Simulation summary

α-Al₂O₃ (0001) (hydroxylated, bridging OH: 15.3 nm⁻²), surface O atom (bonded to H and 2 Al, and to Ru of the adsorbate; donating 2 H bonds to O; 0.1 Å above the adsorbate-free surface's top heavy atom) beside the adsorbed product of the step Ru(chd)(CO)3 → Ru(chd)(CO)2* + CO (chd = 1,3-cyclohexadiene), coverage 0.73 per nm² by PBEsol ΔSCF on r²SCAN+rVV10 geometries (remark: its lab check passed, but had no case like this; the product may have lower forms) => O 1s XPS peak position on a binding-energy scale zeroed at the adsorbate-free surface's vacuum level and calibrated with one measured line 535.64 eV, oxygen 1s core-electron binding energy shift (ΔCEBE) from the same level in the substrate 1.30 eV
Heusler Ru₂NbAl by RPBE (remark: not checked against measurements; it has a gap in HSE06, so may be no metal) => total EPC strength λ 0.0587, electron–phonon transport coupling parameter 0.0590, logarithmic average phonon frequency ω_log 20.5 meV
clean (110) facet of W, inhibitor layer of (diethylamino)trimethylsilane (bound by SiMe3(NEt2) → SiC7H18N* + ½ H2), 1.48 nm² cell by RPBE//r²SCAN+rVV10 (remark: r2SCAN+rVV10 missed its lab check on layers' densities and losses) => saturation coverage θ_sat (filled until no sites remain or further molecules gain over 0.9 eV less than the first) 1.3 molecules per nm²
gaseous BH2(NMe3)⁺, singlet, cation of: dihydrido(trimethylamine)boron by ωB97X-D3(BJ) => boron–hydrogen distance (centre to ligand) 1.187 angstrom, boron–nitrogen distance 1.526 angstrom, θ_H-B-H 127 deg, angle between the B–H and B–N bonds 117 deg
TiSi₂(s) formation via TiBr₄(g) + 4 SiH₂I₂(g) → TiSi₂(s) + 2 SiI₂(g) + 4 HBr(g) + 4 HI(g) by RPBE//rev-vdW-DF2 (remark: this method missed its lab check, putting depositions too far uphill) => E_elec(products) − E_elec(reactants) 8.04 eV, Δ_rG at 200 °C, p_i = 1 bar for every gas 4.62 eV, Δ_rG at 300 °C, p_i = 1 bar for every gas 3.98 eV, Δ_rG at 400 °C, p_i = 1 bar for every gas 3.35 eV
CH adsorbed on Si-terminated Mo3Si(110) by RPBE//rev-vdW-DF2 (remark: the same calculation in rev-vdW-DF2 missed its lab check) => ΔE_form (ref. CH₄(g) and H₂(g)) 1.67 eV
clean TiN(100), MoO2Cl2 adsorbed on a full inhibitor layer of hexanethiol (bound by HexSH → C6H13S* + ½ H2; 5.6 per nm²), 1.78 nm² cell, gas at 10 Pa by transition-state theory on rev-vdW-DF2//r²SCAN+rVV10 (remark: not checked against measurements; its electronic state is in doubt; with estimated vibrations) => log10(equilibrium coverage) of the molecularly adsorbed species at 400 °C, as a fraction of sites and with reactions neglected -11.1
In-Ga-O in the amorphous phase (In:Ga at. ratio 1:1), O atom (bonded to 2 In and 1 Ga; 3.95 Å from the defect) at an O vacancy holding one H (charge -1; as H on metal; the missing O was bonded to 1 In and 2 Ga; nearest metals Ga at 1.9 Å, Ga at 2.0 Å, In at 2.2 Å, In at 3.1 Å and Ga at 3.2 Å) by LAK on r²SCAN geometries (remark: such values missed their lab check; a learned potential made the glass; it may ionize in a larger cell; metals trap two of the electrons, and in HSE06 such forms are almost never as stable as charge +1) => ¹⁷O quadrupolar coupling constant C_Q 4.72 MHz